[DD-PBE0 on HSE06 geometries] wurtzite zinc oxide (P63mc, #186), sodium–sodium defect pair (Na_{Zn}–Na_{Zn}), charge -1, spin 1/2, about Cs symmetry, nucleus: Zn with 4 O at 1.96 to 1.98 Å, 4.81 Å from the atom with the most spin, mean of 2 alike (remark: the isotropic part lacks core polarization): isotropic ⁶⁷Zn hyperfine coupling a = -0.92 MHz, axial ⁶⁷Zn hyperfine coupling b (A∥ = a + 2b) = 0.15 MHz